DFT results

At the r²SCAN+SOC level, Rh2La3 (R-3) shows a near-Fermi-level density of states (DOS, window half-width ≈ 0.4 eV) of 0.786 states/eV per atom.
According to r²SCAN, Al5CoNi (P4/mmm) has a near-Fermi-level density of states (DOS, window half-width ≈ 0.4 eV) of 0.329 states/eV per atom.
At the DFT-LDA level, Y on the Hf site (site 2 of 3) in Al2TaHf3C2 (P3m1) (1 in 12) shows a near-Fermi-level density of states (DOS, window half-width ≈ 0.4 eV) of 0.381 states/eV per atom.
At the GGA-PBEsol level, a neutral missing Zn atom in ZnAg2Sr (R3m) (32-atom cell) shows a near-Fermi-level density of states (DOS, window half-width ≈ 0.4 eV) of 0.445 states/eV per atom.
At the vdW-DF3-opt1 level, 1T-palladium diselenide shows a near-Fermi-level density of states (DOS, window half-width ≈ 0.4 eV) of 0.404 states/eV per atom.
According to HSE, a neutral Co-on-Cu antisite defect in CuCoO3 (R-3) (40-atom cell) has a near-Fermi-level density of states (DOS, window half-width ≈ 0.4 eV) of 0.002 states/eV per atom, a total spin moment m_s of the cell of 14 Bohr magnetons and a largest on-site spin moment of 1.022 Bohr magnetons.
According to PBEsol+SOC, antiperovskite InSc3N (Pm-3m) has a near-Fermi-level density of states (DOS, window half-width ≈ 0.4 eV) of 0.469 states/eV per atom.
At the optB86b-vdW level, a neutral Ga-on-Zr antisite defect in GaNi4Zr (F-43m) (24-atom cell) shows a near-Fermi-level density of states (DOS, window half-width ≈ 0.4 eV) of 0.750 states/eV per atom.
According to r²SCAN+SOC, CaLa2In9 (P4/mmm) has a near-Fermi-level density of states (DOS, window half-width ≈ 0.4 eV) of 0.485 states/eV per atom.
At the AM05 level, Ni on the Ge site in TaGe2 (tantalum digermanide) (P3_212) (1 in 18) (remark: doubtful: the average over energy may be far from the value at the Fermi level itself, and can even change the other way) shows a near-Fermi-level density of states (DOS, window half-width ≈ 0.4 eV) of 0.344 states/eV per atom.
At the HSE level, Ti2Hf3Ge3 (P6_3/mcm) shows a near-Fermi-level density of states (DOS, window half-width ≈ 0.4 eV) of 0.381 states/eV per atom.
At the optB88-vdW level, C on the N site (site 1 of 4) in Ti6ZrN7 (I4/mmm) (7.14% C) shows a near-Fermi-level density of states (DOS, window half-width ≈ 0.4 eV) of 0.417 states/eV per atom.
At the GGA-PBEsol level, La4Te3S (R-3m) shows a near-Fermi-level density of states (DOS, window half-width ≈ 0.4 eV) of 0.629 states/eV per atom.
At the r²SCAN level, a neutral missing Ir atom in Al9Cu2Ir (P4/mmm) (48-atom cell) shows a near-Fermi-level density of states (DOS, window half-width ≈ 0.4 eV) of 0.335 states/eV per atom.
At the r²SCAN level, Sc3Sb2Te (C2/m) shows a near-Fermi-level density of states (DOS, window half-width ≈ 0.4 eV) of 0.410 states/eV per atom.
According to r²SCAN, Ba on the La site in AlCo4La (P-6m2) (1 in 6) has a near-Fermi-level density of states (DOS, window half-width ≈ 0.4 eV) of 0.847 states/eV per atom, a spin polarization near E_F of -47.78 %, a total spin moment m_s of the cell of 32.25 Bohr magnetons and a largest on-site spin moment of 1.845 Bohr magnetons.
At the DFT-LDA level, Fe3NiB4 (Imm2) shows a near-Fermi-level density of states (DOS, window half-width ≈ 0.4 eV) of 0.624 states/eV per atom, a spin polarization near E_F of -48.47 % and a largest on-site spin moment of 1.326 Bohr magnetons.
According to vdW-DF, Hf on the Zr site in Ni2ZrSi2 (I4/mmm) (1 in 5) has a near-Fermi-level density of states (DOS, window half-width ≈ 0.4 eV) of 0.602 states/eV per atom.
At the HSEsol level, neutral O at an interstitial site in Cu4W (Pm) (30-atom cell) shows a near-Fermi-level density of states (DOS, window half-width ≈ 0.4 eV) of 0.351 states/eV per atom.
According to HSE, a neutral missing Ge atom (4-fold site) in AlZn4Sr2Ge3 (P-4m2) (30-atom cell) has a near-Fermi-level density of states (DOS, window half-width ≈ 0.4 eV) of 0.207 states/eV per atom.
According to optB88-vdW, Au on the Ni site (next to 12 Ni) in Ni13Fe3 (P-6m2) (1 in 39) has a near-Fermi-level density of states (DOS, window half-width ≈ 0.4 eV) of 1.048 states/eV per atom, a spin polarization near E_F of -54.39 %, a total spin moment m_s of the cell of 46.51 Bohr magnetons and a largest on-site spin moment of 2.773 Bohr magnetons.
According to GGA-PBEsol, Cu2Pd5NiMn4 (I4/mmm) has a near-Fermi-level density of states (DOS, window half-width ≈ 0.4 eV) of 0.468 states/eV per atom, a spin polarization near E_F of -8.37 % and a largest on-site spin moment of 3.704 Bohr magnetons.
At the HISS level, Sn on the Al site in AlY3N (Pm-3m) (1 in 8) shows a near-Fermi-level density of states (DOS, window half-width ≈ 0.4 eV) of 0.371 states/eV per atom.
At the GGA-PBEsol level, Ag on the Cu site in CuMg4O5 (I4/mmm) (1 in 5) shows a near-Fermi-level density of states (DOS, window half-width ≈ 0.4 eV) of 0.184 states/eV per atom, a spin polarization near E_F of -17.29 %, a total spin moment m_s of the cell of 3.097 Bohr magnetons and a largest on-site spin moment of 0.428 Bohr magnetons.
According to r²SCAN+SOC, Al on the Ga site in GaInMg14 (P4/mmm) (1 in 4) (remark: doubtful) has a near-Fermi-level density of states (DOS, window half-width ≈ 0.4 eV) of 0.349 states/eV per atom.
At the r²SCAN level, VRu3Te6 (R-3) shows a near-Fermi-level density of states (DOS, window half-width ≈ 0.4 eV) of 0.471 states/eV per atom, a G_VRH of 53.05 GPa, a Young's modulus (Voigt–Reuss–Hill average) of 131.6 GPa, an elastic modulus C11 of 156.8 GPa, an elastic modulus C12 of 53.06 GPa and an elastic modulus C13 of 54.34 GPa.
At the DFT-LDA level, Sb on the As site in Sc4AsTe3 (Cmmm) (1 in 4) shows a near-Fermi-level density of states (DOS, window half-width ≈ 0.4 eV) of 0.631 states/eV per atom.
At the r²SCAN+SOC level, Zn3AuCa (C2/c) shows a near-Fermi-level density of states (DOS, window half-width ≈ 0.4 eV) of 0.418 states/eV per atom.
At the HSE level, Mn2CoB2 (Cmmm) shows a near-Fermi-level density of states (DOS, window half-width ≈ 0.4 eV) of 0.236 states/eV per atom, a spin polarization near E_F of 34.56 % and a largest on-site spin moment of 2.977 Bohr magnetons.
At the HSE level, Si on the Ge site (site 2 of 3) in Sn2Ge3 (C2/m) (1 in 18) shows a near-Fermi-level density of states (DOS, window half-width ≈ 0.4 eV) of 0.052 states/eV per atom.
According to GGA-PBEsol, a neutral Sc vacancy (site 2 of 2) in Sc4SnC2Se (P-6m2) (32-atom cell) has a near-Fermi-level density of states (DOS, window half-width ≈ 0.4 eV) of 0.320 states/eV per atom.
According to OFR2, a neutral missing Ca atom in Pd6NbCa (P4/mmm) (32-atom cell) (remark: doubtful) has a near-Fermi-level density of states (DOS, window half-width ≈ 0.4 eV) of 0.620 states/eV per atom.